compound & symmetry & case & functional & remark & substitution energy [eV] \\
\hline
L12 AgAu$_{3}$ & Pm$\bar{3}$m & palladium at the silver position (PdAg), site fraction 1/8 & PW91 & doubtful: it includes the strain energy of another functional's geometry & -0.12 \\
CSi$_{3}$ & P3m1 & arsenic at the silicon position (AsSi) (next to 1 C), site fraction 1/27 & TPSS & doubtful: it includes the strain energy of another functional's geometry & 0.94 \\
WSiC$_{2}$ & P6$_{3}$mc & niobium at the tungsten position (NbW), site fraction 1/8 & optB86b-vdW & doubtful: it includes the strain energy of another functional's geometry & -0.68 \\
GaAl$_{3}$N$_{4}$ & P3m1 & silicon at the gallium position (SiGa), site fraction 1/4 & DFT (PBEsol) & - & 0.78 \\
CsCl-type LiHg & Pm-3m & Ag substituting for Hg, 1 in 16 & DFT (PBEsol) & doubtful & 0.40 \\
demicheleite-(Cl) (BiSCl) & - & phosphorus at the sulfur position (PS), site fraction 1/8 & PBE+D3 & doubtful: it includes the strain energy of another functional's geometry & 2.24 \\
P2-NaCoO2 & P63/mmc & Pt substituting for Co, 1 in 8 & DFT (PBE) & - & 2.80 \\
HfSn$_{2}$SiO$_{8}$ & C2/m & germanium at the tin position (GeSn), site fraction 1/6 & DFT (PBE) & - & 0.13 \\
Mg$_{3}$Zn$_{5}$O$_{8}$ & P3m1 & yttrium at the magnesium position (YMg) (site 1 of 3), site fraction 1/9 & PET-OMAD-S (machine-learned potential) & - & -0.76 \\
Si4C3Ge & P-4m2 & P substituting for C (site 2 of 2), 1 in 12 & r2SCAN meta-GGA & doubtful: it includes the strain energy of another functional's geometry & 1.66 \\
GeSi$_{4}$C$_{4}$Sn & Cm & phosphorus at the silicon position (PSi) (site 1 of 4), site fraction 1/12 & DFT (PBE) & - & 1.47 \\
Al$_{2}$AsSb & P$\bar{4}$m2 & germanium at the arsenic position (GeAs), site fraction 1/8 & DFT (PBEsol) & - & 1.37 \\
Pb$_{6}$S$_{5}$Se & P2/m & germanium at the lead position (GePb) (site 1 of 4), site fraction 1/12 & r2SCAN meta-GGA & - & 1.17 \\
C & Fmmm & phosphorus at a substitutional site (PC), site fraction 1/48 & SCAN & doubtful: it includes the strain energy of another functional's geometry & 3.51 \\
Nb2Cr2CN & P4mm & Ta substituting for Nb (next to 4 C and 1 N), 1 in 8 & DFT-LDA & doubtful: it includes the strain energy of another functional's geometry & -0.28 \\
Th$_{2}$GaH$_{4}$ & I4/mcm & silicon at the gallium position (SiGa), site fraction 1/6 & SevenNet-l3i5 (machine-learned potential) & - & -0.20 \\
InAl2P2As & P3m1 & S substituting for P (next to 4 Al), 1 in 8 & DFT (PBEsol) & - & 0.16 \\
Al3GaO6 & R3 & Cd substituting for Ga, 1 in 4 & PET-OMat-S (machine-learned potential) & - & 3.83 \\
antiperovskite Sr$_{3}$SnO & Pm$\bar{3}$m & antimony at the tin position (SbSn), site fraction 1/7 & DFT (PBEsol) & - & -0.37 \\
Cu3BiS3 & P212121 & Cl substituting for S (site 2 of 3), 1 in 12 & DFT (PBEsol) & doubtful: it includes the strain energy of another functional's geometry & 0.27 \\
InGaAlN$_{3}$ & Cm & silicon at the indium position (SiIn) (site 1 of 2), site fraction 1/6 & DFT-LDA & doubtful: it includes the strain energy of another functional's geometry & -1.76 \\
SnGeO$_{4}$ & P2/c & hydrogen at the oxygen position (HO) (next to 1 Ge and 2 Sn), site fraction 1/16 & DFT-LDA & doubtful: it includes the strain energy of another functional's geometry & 4.44 \\
ScInN$_{2}$ & P4/mmm & selenium at the nitrogen position (SeN) (next to 2 In and 4 Sc), site fraction 1/16 & DFT (PBEsol) & - & 2.39 \\
Mo$_{3}$TlSe$_{3}$ & P6$_{3}$/m & indium at the thallium position (InTl), site fraction 1/4 & DFT-LDA & doubtful: it includes the strain energy of another functional's geometry & 0.30 \\
GeSiO$_{4}$ & Cmmm & bismuth at the germanium position (BiGe), site fraction 1/4 & DFT-LDA & doubtful: it includes the strain energy of another functional's geometry & 5.39 \\
Au2CuSn3 & P-3m1 & As substituting for Sn (site 1 of 3), 1 in 18 & MACE-MPA-0 (machine-learned potential) & - & 0.42 \\
NbMoSe$_{2}$Te$_{2}$ & P3m1 & iron at the molybdenum position (FeMo), site fraction 1/4 & r2SCAN meta-GGA & doubtful: it includes the strain energy of another functional's geometry & 1.95 \\
NbP & Imm2 & selenium at the phosphorus position (SeP) (site 1 of 2), biaxial ε$_{∥}$ = +0.75% on (100), doping level 1/18 & DFT (PBEsol) & - & 0.44 \\
Sc3In2N5 & C2/m & Co substituting for In, 1 in 6 & DFT (PBE) & - & 0.87 \\
SnGeBi$_{4}$Te$_{8}$ & P$\bar{1}$ & antimony at the tellurium position (SbTe) (site 2 of 4), site fraction 1/16 & rVV10 & - & 0.68 \\
ScInGa$_{2}$O$_{6}$ & R3 & lead at the indium position (PbIn), site fraction 1/4 & SevenNet-0 (machine-learned potential) & - & 2.06 \\
MgZnO2 & P3m1 & Cu substituting for Zn (site 1 of 2), 1 in 8 & PET-OMat-S (machine-learned potential) & - & 2.52 \\